Calculated properties

| crystal | space group | case | theory | remark | result |
|---|---|---|---|---|---|
| Pb4SSe2Te | P2/m, No. 10 | neutral selenium on the sulfur site (Se_S), calculated in a cell of 32 atoms | r2SCAN | - | mean outward relaxation of the nearest neighbours around the defect 0.058 Å; maximum change in position of a host atom 0.077 Å |
| Zr3AgZn2 | P4/mmm, No. 123 | niobium on the zirconium site (Nb_Zr) (13-fold site), substituted fraction x = 1/12 | HSE06 | doubtful: it relaxed to a cell whose proportions differ from the given one's by over 8% | density of states within about 0.4 eV of the Fermi energy 0.588 states/eV per atom |
| Zr5Al4 | P63/mcm, No. 193 | tin on the aluminum site (Sn_Al) (13-fold site), substituted fraction x = 1/16 | r2SCAN | - | density of states within about 0.4 eV of the Fermi energy 0.804 states/eV per atom |
| IrNi3 | P4/mmm | (110) surface, 9.2 Å film | PBEsol | - | density of states within about 0.2 eV of the Fermi energy 1.714 states/eV per atom; DOS spin polarization near EF -19.45 %; highest spin moment of any atom 0.579 Bohr magnetons |
| BaPdSn | P213 | - | HISS | - | density of states within about 0.4 eV of the Fermi energy 0.254 states/eV per atom |
| BaSrPdAl | R3m, No. 160 | neutral missing palladium atom (V_Pd), calculated in a cell of 28 atoms | r2SCAN | - | mean outward relaxation of the nearest neighbours around the defect 0.198 Å; maximum change in position of a host atom 0.198 Å |
| WMo4S10 | Cm, No. 8 | two-dimensional crystal, 2-layer | HSE12 | doubtful | electron affinity χ 4.2 eV |
| YHo2Cs3Se6 | C2/m, No. 12 | - | PET-OMat-S+D3(BJ) (machine-learned potential) | not the ground state | volume per atom 32 A^3/atom |
| ZnAl2O4 spinel | - | calcium on the zinc site (Ca_Zn), substituted fraction x = 1/8 | r2SCAN | - | ΔE_sub -1.9 eV |
| BaSrTl2I6 | R3 | - | r2SCAN | - | calculated largest energy gap near the Fermi level 3.942 eV; calculated highest occupied to lowest unoccupied eigenvalue gap 3.942 eV |
| LaRh6Se8 | R-3, No. 148 | nitrogen on the selenium site (N_Se) (3-fold site), substituted fraction x = 1/16 | r2SCAN-L | - | density of states within about 0.4 eV of the Fermi energy 0.472 states/eV per atom |
| (100)-oriented Ba2InO3Br surface | P4/nmm, No. 129 | film thickness 8.5 Å | N12-SX | - | electron affinity χ 2.9 eV |
| H-type La2Si2O7 | - | neutral missing lanthanum atom (V_La) (site 2 of 4), calculated in a cell of 44 atoms | PBEsol | - | net spin magnetization integrated over the cell 3 Bohr magnetons; highest spin moment of any atom 0.430 Bohr magnetons |
| KNa2P | - | film with its surfaces parallel to the (110) planes, ca. 8 Å thick, in the ordered crystal's own setting | r2SCAN | - | ionization energy 3.1 eV |
| cubic spinel CdIn2O4 | - | neutral interstitial sodium (Na_i), calculated in a cell of 28 atoms | HSE06 | - | calculated largest energy gap near the Fermi level 2.097 eV; calculated highest occupied to lowest unoccupied eigenvalue gap 0.000 eV |
| HfTi3Se8 | P1, No. 1 | - | SevenNet-l3i5+D3(BJ) (machine-learned potential) | - | enthalpy of formation -1.0 eV per atom |